| formula | symmetry | system | functional | remark | result |
|---|---|---|---|---|---|
| BaWN3 | C2/m | - | DFT-HSE06 | - | volume 16.8 Å³/atom |
| GaIn₂Sc₂N₅ | #71 | Ti substituting for Sc (Ti_Sc), 1 in 6 | DFT-HSE06 | - | calculated maximum gap around the Fermi energy 1.039 eV; calculated E_LUMO − E_HOMO 0.627 eV; total spin moment per cell 1 μB; largest local magnetic moment (spin contribution) 0.696 μB |
| Sc₃Te₄ | #65 | vanadium substituting for Sc (site 1 of 2), 1 in 12 | DFT-PBEsol | - | electronic density of states near the Fermi level (within about 0.4 eV) 0.391 states/eV per atom; degree of spin polarisation around EF 11.49 %; total spin moment per cell 2.506 μB; largest local magnetic moment (spin contribution) 2.310 μB |
| Mo₂SSeTe₂ | #12 | - | HSE06+D3 | - | average interlayer spacing 6.746 angstrom |
| La3Pt2Pd2Ge4 | Immm | - | DFT-r2SCAN | - | lattice parameter a 4.305 angstrom; b lattice parameter 4.367 angstrom; cell parameter along the c axis 25.02 angstrom |
| Ge₇Si₅C₂ | #160 | - | HISS | - | electronic density of states near the Fermi level (within about 0.4 eV) 0.030 states/eV per atom |
| InGaSb2 | C222 | Zn substituting for In (site 2 of 2), 1 in 9 | WC | doubtful: the cells may differ in a second way, such as a distortion that only some of them made, so their differences needn't come from the stated change | electronic density of states near the Fermi level (within about 0.4 eV) 0.428 states/eV per atom |
| Zn₃Sr₂O₅ | #71 | - | DFT-PBEsol | without LO-TO splitting | maximum zone-center phonon frequency (no LO-TO splitting) 601 cm-1 |
| Cr₂LaP₂ | #139 | Co substituting for Cr (Co_Cr), 1 in 10 | DFT-r2SCAN | - | electronic density of states near the Fermi level (within about 0.4 eV) 0.737 states/eV per atom; degree of spin polarisation around EF 10.91 %; total spin moment per cell 15.67 μB; largest local magnetic moment (spin contribution) 2.182 μB |
| Mg2PN3 | Cmc21 | In substituting for P, 1 in 8 | DFT-r2SCAN | - | lattice parameter a 9.825 angstrom; b lattice parameter 5.693 angstrom; cell parameter along the c axis 4.800 angstrom; mean dopant–neighbour distance over the 4 closest atoms 2.069 angstrom; ΔV/V (per-atom volumes) 3.749 % |
| GaAl₃In₆P₄As₆ | #6 | - | MACE-MPA-0 (machine-learned potential) | - | volume 25.8 Å³/atom |
| Bi₅Ba | #71 | - | DFT-r2SCAN | - | lattice parameter a 4.969 angstrom; b lattice parameter 7.222 angstrom; cell parameter along the c axis 11.80 angstrom; density 9.274 g/cm³; average distance from each atom to its closest neighbor 3.227 angstrom; minimum atomic pair distance r_min 3.061 angstrom |
| gallium(II) oxide(010) | #71 | 9.9 Å film | HISS | - | EA 2.34 eV |
| silicon monotelluride | #166 | nanosheet, 1 layer | r2SCAN+rVV10 | - | electron work function 3.84 eV |
| CuYbSb₂ | - | (100) slab, about 13 Å thick, with Lu for the outermost Yb | DFT-r2SCAN | - | electronic density of states near the Fermi level (within about 0.2 eV) 0.703 states/eV per atom |
| Ag₅Pd₄ | #12 | Cu substituting for Pd (Cu_Pd) (next to 8 Ag and 4 Pd), 1 in 16 | DFT-r2SCAN | - | electronic density of states near the Fermi level (within about 0.4 eV) 0.348 states/eV per atom |
| AlIn₆Sb₇ | #8 | Ge substituting for In (Ge_In) (site 4 of 6), 1 in 18 | MACE-MPA-0 (machine-learned potential) | - | energy of substitution 0.80 eV |
| CaMgPd2Si2 | P-3m1 | Au substituting for Pd, 1 in 18 | r2SCAN+D3(BJ)+SOC | - | electronic density of states near the Fermi level (within about 0.4 eV) 0.386 states/eV per atom |
| Al₃CoNb₂(10-10) | #194 | 8.9 Å film | DFT-r2SCAN | - | electronic density of states near the Fermi level (within about 0.2 eV) 0.542 states/eV per atom |
| In2Al4AsSb5 | P1 | neutral Sb-on-In antisite (next to 1 As and 3 Sb), 24-atom cell | DFT-r2SCAN | - | mean outward NN displacement Δr around the defect 0.127 angstrom; maximum host-atom displacement 0.334 angstrom |
| MoTaSi₂C₄(11-20) | #156 | 6.3 Å film | DFT-HSE06 | doubtful: it includes the strain energy of another functional's geometry | specific surface energy 2.08 J m-2 |
| Cu₂Ag | #227 | In substituting for Ag (In_Ag), 1 in 8 | DFT-r2SCAN | - | lattice parameter a 6.899 angstrom; mean dopant–neighbour distance over the 16 closest atoms 2.909 angstrom; ΔV/V (per-atom volumes) 1.006 % |
| TlAcSe₂ | #166 | - | DFT-PBEsol | - | volume 32.9 Å³/atom |
| 3R-CuLaO₂ | - | W substituting for Cu (W_Cu), 1 in 8 | DFT-r2SCAN | doubtful: the run may have ended in a false, metastable or unconverged electronic or spin state | energy of substitution 3.19 eV |
| Fe₁₀Si | - | (100) slab, about 10 Å thick, with Ru for the outermost Fe | optPBE-vdW | - | magnetic moment 1.93 Bohr magnetons per atom |
| Ni₂SrF₆ | #162 | Fe substituting for Ni (Fe_Ni), 1 in 6 | r2SCAN+rVV10 | - | total spin moment per cell 14 μB; largest local magnetic moment (spin contribution) 3.600 μB |
| Ag₂B₂SSe₃(100) | #5 | 13.5 Å film | DFT-HSE06 | - | calculated energy gap 2.67 eV |
| CaCu2P2 | P4/nmm | - | MACE-MPA-0 (machine-learned potential) | - | ΔEf -0.55 eV per atom |
| Ga4B2N4AsP | Cm | - | DFT-HSE06 | doubtful | hole eff. mass (directional harmonic avg.) 0.326 m_0 |
| Hf₃N(11-20) | #182 | 8.3 Å film | PET-MAD-S 1.6 (machine-learned potential) | - | specific surface energy 2.82 J m-2 |
| NiCdRbCsF₆ | #216 | - | AM05 | not the ground state | calculated energy gap 0.80 eV |
| yttrium monosulphide | - | (001) slab, about 11 Å thick | DFT-r2SCAN | - | calculated energy gap 0.00 eV |